Electrons as charge carriers in Ba2Ag2ZnO2Se2 (Cmce, #64) was studied in r2SCAN with spin–orbit coupling, where its thermoelectric power (TEP) at room temperature with doping of 1e+18 per cubic centimetre equals -331 uV/K, its thermoelectric power (TEP) at room temperature with doping of 1e+19 per cubic centimetre equals -151 uV/K and its thermoelectric power (TEP) at room temperature with doping of 1e+20 per cubic centimetre equals -42 uV/K.
Electrons as charge carriers in MgAs2O6 (P-31m, #162) was studied in r2SCAN with spin–orbit coupling, where its thermoelectric power (TEP) at room temperature with doping of 1e+18 per cubic centimetre equals -374 uV/K, its thermoelectric power (TEP) at room temperature with doping of 1e+19 per cubic centimetre equals -186 uV/K and its thermoelectric power (TEP) at room temperature with doping of 1e+20 per cubic centimetre equals -56 uV/K.
Holes in BaAuGa (P213) was studied in r2SCAN with spin–orbit coupling (remark: The undoped crystal's own electrons and holes change the coefficient by 10 μV/K or more up to 10²¹ per cm³ at 300 K, up to 10²¹ at 600 K and up to 10²¹ at 900 K, and the second set's often at heavier doping and lower temperature too. Those values hang on the overlap, and on giving electrons and holes the same relaxation time. r2SCAN can close a real gap. HSE06 gives these bands no gap), where its thermoelectric power (TEP) at room temperature with doping of 1e+18 per cubic centimetre equals 13 uV/K, its thermoelectric power (TEP) at room temperature with doping of 1e+19 per cubic centimetre equals 13 uV/K, its thermoelectric power (TEP) at room temperature with doping of 1e+20 per cubic centimetre equals 13 uV/K and its thermoelectric power (TEP) at room temperature with doping of 1e+21 per cubic centimetre equals 18 uV/K.
Holes in barium zincate (BaZnO2) (P3121, #152) was studied in HSE06 with spin–orbit coupling, where its thermoelectric power (TEP) at room temperature with doping of 1e+18 per cubic centimetre equals 709 uV/K, its thermoelectric power (TEP) at room temperature with doping of 1e+19 per cubic centimetre equals 511 uV/K, its thermoelectric power (TEP) at room temperature with doping of 1e+20 per cubic centimetre equals 318 uV/K and its thermoelectric power (TEP) at room temperature with doping of 1e+21 per cubic centimetre equals 152 uV/K.